Calculated properties

[DFT (r2SCAN)] O-decorated Σ9 (221)[1-10] symmetric tilt grain boundary in fcc Cu, solute coverage 1.3 atoms/nm² (remark: this method missed its lab check): lowest segregation energy E_seg,min with respect to the most stable solute site in bulk Cu (negative if bound) = -0.91 eV